With r2SCAN on r2SCAN+rVV10 geometries, we obtain for Br-doped 2H-WSe2 (P63/mmc) with 1% of Se sites substituted (3.2×10²⁰ cm⁻³) (ordered uncharged dopants in a bulk layered crystal, r2SCAN+rVV10-optimized lattice of the undoped material, spin-orbit effects ignored) (remark: not checked against measurements) an energy of the conduction valley at 0.25 of the way from K to H relative to the band edge (undoped host) of 0.255 eV, a change on doping in the energy of the conduction valley at 0.25 of the way from K to H relative to the band edge of 0.019 eV, a depth of the valence valley at K below the valence band edge (undoped host) of 0.225 eV and a change on doping in the depth of the valence valley at K below the valence band edge of -0.006 eV.